LiNbF6 (P-31c, #163) | G0W0 from r²SCAN (with r²SCAN's spin-orbit coupling added) | calculated direct bandgap Eg,dir (G0W0 with SOC): 9.99 eV | calculated ΔEg (direct minus fundamental, SOC-corrected G0W0): 0.04 eV
Cs2NaLi3Bi2 (R3m, #160) | r²SCAN+rVV10 | bulk modulus B: 10 GPa
La7Nb16N32 (Cm, #8) | DFT (r2SCAN) | calculated electronic band gap: 0.0 eV
NaCaGd2AlTiO8 (P-421m) | DFT (r2SCAN) | calculated minimum vertical gap between the valence and conduction bands: 2.61 eV
KTiW6Si14N28 (P-6, #174) | r²SCAN+rVV10 | crystal density: 5.42 g cm⁻³ | E_hull (compound itself excluded from the hull): 22 meV per atom | E_coh per atom: 6.35 eV atom⁻¹ | DOS(EF): 0.10 per eV per atom
Th4N5H (P2/m, #10) | DFT (r2SCAN) | volume: 16 Å3/atom
Sc2Zr3Si3 (P63/mcm, #193) | DFT (r2SCAN) | G-modulus: 89 GPa | modulus of elasticity: 213 GPa
RbF (P63/mmc, #194) | DFT (r2SCAN) | total magnetic moment per atom: 0.0 μ_B/atom
Zn19Hf3Zr16NbN40 (Cm, #8) | DFT (r2SCAN) | modulus of elasticity: 220 GPa
BaCa4Te5 (P63/mmc) | r²SCAN+rVV10 | crystal density: 4.58 g cm⁻³ | E_hull (compound itself excluded from the hull): 25 meV per atom | E_coh per atom: 4.30 eV atom⁻¹
Pt4CuB2 (P-3m1, #164), (0001) surface | DFT (r2SCAN) | surface formation energy: 1.6 J/m2
Cs3Sc8Zr4O8N8 (P321) | DFT (r2SCAN) | total magnetic moment per atom: 0.0 μ_B/atom